First-principles data

Compound & Space group & System & Theory & Result & expt. \\
\hline
Cl6 Cu1 Ga1 Mg1 & Cc & - & DFT-r2SCAN & density 1.82 g/cm^3; cohesive energy of the solid 3.20 eV per atom & - \\
B2 Ir3 Nd1 & P6/mmm & - & DFT-r2SCAN & density 15.00 g/cm^3; ΔE vs. competing phases 30 meV per atom; total density of states (TDOS) at E_F 0.37 per eV per atom & - \\
Na2ThP2 & R-3m & - & DFT-r2SCAN & density 4.47 g/cm^3; ΔE vs. competing phases 72 meV per atom; cohesive energy of the solid 3.95 eV per atom & - \\
Mg3Au & P63/mmc & - & DFT-r2SCAN & density 5.60 g/cm^3; ΔE vs. competing phases 19 meV per atom; cohesive energy of the solid 2.55 eV per atom; total density of states (TDOS) at E_F 0.27 per eV per atom & - \\
MgSc2O4 & Fd-3m & - & DFT-r2SCAN & density 3.54 g/cm^3; ΔE vs. competing phases 45 meV per atom; cohesive energy of the solid 6.58 eV per atom & - \\
NaFe2O4 & P-1 & - & r2SCAN+U & density 3.94 g/cm^3 & - \\
beta-lead dioxide & P4₂/mnm & - & r2SCAN+rVV10 & density 9.49 g/cm^3; ΔE vs. competing phases -54 meV per atom; cohesive energy of the solid 3.96 eV per atom; total density of states (TDOS) at E_F 0.04 per eV per atom & density 9640 kg/m³ (298 K), cohesive energy 3.3235 eV per atom (tetragonal, 0 K) \\
Ca1 S27 Zn26 & F-43m & - & DFT-r2SCAN & density 4.02 g/cm^3; ΔE vs. competing phases 26 meV per atom; cohesive energy of the solid 3.23 eV per atom & - \\
zincblende beryllium polonide & - & - & r2SCAN+rVV10 & density 7.24 g/cm^3; ΔE vs. competing phases -105 meV per atom; cohesive energy of the solid 3.28 eV per atom & density 7.3 g/cm³ (sphalerite) \\
As12 Sc1 Ti10 & P31m & - & DFT-r2SCAN & density 5.64 g/cm^3; ΔE vs. competing phases 34 meV per atom; cohesive energy of the solid 4.74 eV per atom; total density of states (TDOS) at E_F 0.61 per eV per atom & - \\
Ac2 As1 Mg1 Si1 & P4/nmm & - & DFT-r2SCAN & density 6.51 g/cm^3; ΔE vs. competing phases 40 meV per atom; cohesive energy of the solid 4.24 eV per atom; total density of states (TDOS) at E_F 0.71 per eV per atom & - \\
Ac1 Cs1 Te2 & Fm-3m & - & r2SCAN+rVV10 & density 6.92 g/cm^3; ΔE vs. competing phases 264 meV per atom; cohesive energy of the solid 3.92 eV per atom & - \\
Lu3 Pd4 & R-3 & - & DFT-r2SCAN & density 11.68 g/cm^3; ΔE vs. competing phases -7 meV per atom; cohesive energy of the solid 5.17 eV per atom; total density of states (TDOS) at E_F 0.36 per eV per atom & - \\
Ga5 La3 Si1 Sr1 & Amm2 & - & DFT-r2SCAN & density 5.71 g/cm^3; ΔE vs. competing phases 25 meV per atom; cohesive energy of the solid 3.99 eV per atom; total density of states (TDOS) at E_F 0.45 per eV per atom & - \\
Br1 Cl2 Cu1 O2 Y2 & Pm & treated as non-magnetic & r2SCAN+rVV10 & density 4.42 g/cm^3; cohesive energy of the solid 5.49 eV per atom & - \\
As5 Cu5 Y2 & I4/mmm & - & DFT-PBE & density 7.04 g/cm^3; ΔE vs. competing phases 30 meV per atom; cohesive energy of the solid 3.93 eV per atom; total density of states (TDOS) at E_F 0.18 per eV per atom & - \\
Pd2TlIn2 & P-3m1 & - & DFT-PBE & density 9.92 g/cm^3; ΔE vs. competing phases 80 meV per atom; cohesive energy of the solid 3.13 eV per atom; total density of states (TDOS) at E_F 0.31 per eV per atom & - \\
alpha-CaAlF5 & C2/c & - & DFT-r2SCAN & density 2.95 g/cm^3; ΔE vs. competing phases 5 meV per atom; cohesive energy of the solid 5.46 eV per atom & - \\
Ba1 Mg2 Pt1 & Cmcm & - & r2SCAN+rVV10 & density 6.00 g/cm^3; ΔE vs. competing phases -19 meV per atom; cohesive energy of the solid 3.59 eV per atom; total density of states (TDOS) at E_F 0.55 per eV per atom & - \\
Ba1 Cs1 Ga1 Te3 & Cmcm & - & r2SCAN+rVV10 & density 4.73 g/cm^3; ΔE vs. competing phases 84 meV per atom; cohesive energy of the solid 3.48 eV per atom & - \\
N2 Ti1 V1 & R-3m & - & DFT-r2SCAN & density 5.68 g/cm^3; ΔE vs. competing phases 27 meV per atom; cohesive energy of the solid 6.35 eV per atom; total density of states (TDOS) at E_F 0.12 per eV per atom & - \\
In2 N1 Ti2 & P-3m1 & - & DFT-r2SCAN & density 6.89 g/cm^3; cohesive energy of the solid 4.64 eV per atom; total density of states (TDOS) at E_F 0.833 per eV per atom & - \\
Ga2TeS2 & I41md & - & DFT-r2SCAN & density 4.21 g/cm^3; ΔE vs. competing phases -21 meV per atom; cohesive energy of the solid 3.45 eV per atom & - \\
Br1 Cl1 Gd1 I1 & P-1 & - & r2SCAN+D4 & density 4.36 g/cm^3 & - \\
LaBi & Fm-3m & - & DFT-PBEsol & density 8.20 g/cm^3; total density of states (TDOS) at E_F 0.14 per eV per atom & - \\
Cu2Hg3Cl8 & R-3m & - & r2SCAN+rVV10 & density 5.59 g/cm^3; ΔE vs. competing phases 32 meV per atom; cohesive energy of the solid 2.37 eV per atom & - \\
Ba1 Pd4 Sr1 Y2 & Pmm2 & - & DFT-r2SCAN & density 6.63 g/cm^3; cohesive energy of the solid 4.29 eV per atom; total density of states (TDOS) at E_F 0.59 per eV per atom & - \\
Na2 S4 W1 & I-42m & - & r2SCAN+rVV10 & density 3.37 g/cm^3; ΔE vs. competing phases 37 meV per atom; cohesive energy of the solid 4.21 eV per atom & - \\
Gd1 Ge2 Mn2 & I4/mmm & - & DFT-r2SCAN & density 7.46 g/cm^3; ΔE vs. competing phases -74 meV per atom; cohesive energy of the solid 4.22 eV per atom; total density of states (TDOS) at E_F 0.51 per eV per atom & - \\
Sc2OsTl & Fm-3m & - & r2SCAN+rVV10 & density 10.64 g/cm^3; ΔE vs. competing phases 86 meV per atom; cohesive energy of the solid 5.16 eV per atom; total density of states (TDOS) at E_F 0.51 per eV per atom & - \\
C1 F6 Rb2 & I-42m & - & DFT-r2SCAN & density 3.08 g/cm^3; ΔE vs. competing phases 42 meV per atom; cohesive energy of the solid 3.95 eV per atom & - \\
Ce4 Li2 N4 Se3 & R3m & - & r2SCAN+rVV10 & density 6.16 g/cm^3; ΔE vs. competing phases 31 meV per atom; cohesive energy of the solid 5.47 eV per atom & - \\